DFT results

Crystal, Symmetry, Theory, Result
Na2Al2ZrS6, "C2/m, #12", r2SCAN shifted to the HSE06 gap, static index of refraction (electronic only) 2.36; ion-clamped dielectric constant 5.58; refractive index at 589 nm 2.52; Δn (long-wavelength limit) 0.228; 589 nm birefringence 0.318; threshold energy for direct absorption of 1 per micrometer 2.79 eV
Mg2MoO4(SeO3), P21, r2SCAN shifted to the HSE06 gap, static index of refraction (electronic only) 1.85; ion-clamped dielectric constant 3.41; refractive index at 589 nm 1.88; Δn (long-wavelength limit) 0.031; 589 nm birefringence 0.032; Abbe number (ν_d) 33